Calculated properties

Ta3In (Cmmm) by PBEsol (remark: without LO-TO splitting) => highest optical phonon frequency at Γ 177 1/cm
tetragonal Ti$_2$Ge (P4/nmm) by PBEsol => ρλ figure of merit for c-axis transport 27.01 10⁻¹⁶ Ω m², energy difference ΔE with respect to the P$\bar{6}$2m phase 28.99 meV atom⁻¹